First-principles data

r2SCAN+rVV10 run on Sn5O6 in P21/c finished: lattice thermal conductivity in its best direction at 300 K by the Boltzmann equation in r2SCAN = 6.40 W/(m K)
r2SCAN run on PdLu2BaO5 in #62, temperature: 300 finished: lattice thermal conductivity in its best direction at 300 K by the Boltzmann equation in r2SCAN = 2.49 W/(m K), mean lattice thermal conductivity with one isotope of each element at 300 K by the Boltzmann equation in r2SCAN = 2.22 W/(m K), share of the heat-carrying phonons' scattering that is by four-phonon collisions at 300 K by the Boltzmann equation in r2SCAN = 9.0 %, free path beyond which half of the heat is carried at 300 K by the Boltzmann equation in r2SCAN = 19.3 nm, lattice thermal conductivity along a at 300 K by the Boltzmann equation in r2SCAN = 2.21 W/(m K), lattice thermal conductivity along b at 300 K by the Boltzmann equation in r2SCAN = 2.49 W/(m K)
r2SCAN run on BeH2 in #122, temperature: 300 finished: lattice thermal conductivity in its best direction at 300 K by the Boltzmann equation in r2SCAN = 23.53 W/(m K), mean lattice thermal conductivity with one isotope of each element at 300 K by the Boltzmann equation in r2SCAN = 22.65 W/(m K), share of the heat-carrying phonons' scattering that is by four-phonon collisions at 300 K by the Boltzmann equation in r2SCAN = 29.0 %, free path beyond which half of the heat is carried at 300 K by the Boltzmann equation in r2SCAN = 19.5 nm, lattice thermal conductivity along a at 300 K by the Boltzmann equation in r2SCAN = 23.53 W/(m K), lattice thermal conductivity along b at 300 K by the Boltzmann equation in r2SCAN = 23.53 W/(m K)
r2SCAN run on AlZnAsS in #160, temperature: 300, grain: 20 finished: lattice thermal conductivity in its best direction at 300 K by the Boltzmann equation in r2SCAN = 17.30 W/(m K), mean lattice thermal conductivity with one isotope of each element at 300 K by the Boltzmann equation in r2SCAN = 17.84 W/(m K), share of the heat-carrying phonons' scattering that is by four-phonon collisions at 300 K by the Boltzmann equation in r2SCAN = 11.4 %, free path beyond which half of the heat is carried at 300 K by the Boltzmann equation in r2SCAN = 177.3 nm, lattice thermal conductivity along a at 300 K by the Boltzmann equation in r2SCAN = 17.30 W/(m K), lattice thermal conductivity along b at 300 K by the Boltzmann equation in r2SCAN = 17.30 W/(m K)